DFT results

When hexagonal HfTiSbAs [P-6m2] is calculated with DFT (r2SCAN), the DOS at EF is 0.34 per eV per atom.
We ran DFT (r2SCAN) on tetragonal CaRu2P2 [I4/mmm] and found that its single-crystal elastic constant C11 is 305 GPa, its single-crystal elastic constant C12 is 112 GPa, its single-crystal elastic constant C13 is 47.3 GPa, its single-crystal elastic constant C33 is 93.3 GPa, its single-crystal elastic constant C44 is 67.9 GPa and its single-crystal elastic constant C66 is 150 GPa.